* orthorhombic Nb<sub>5</sub>C<sub>2</sub>N<sub>3</sub> (Immm), +1.2% biaxial strain in the (001) plane: GGA-PBE a 3.177 angstrom, b lattice parameter 4.480 angstrom, unit-cell parameter c 15.67 angstrom, mass per unit volume 7.899 g/cc, mean nearest-neighbour distance 2.209 angstrom, shortest N–neighbor distance in the first coordination shell 2.229 angstrom
* BiSbSe<sub>2</sub>Te, sheet: HSE06@PBE computed energy band gap 1.30 eV
* ErCo9Si4 (I4/mcm): GGA-PBE cell volume per atom 12.0 A^3/atom
* B2 MgY (Pm-3m): r²SCAN (remark: without LO-TO splitting) highest optical phonon frequency at Γ 230 cm-1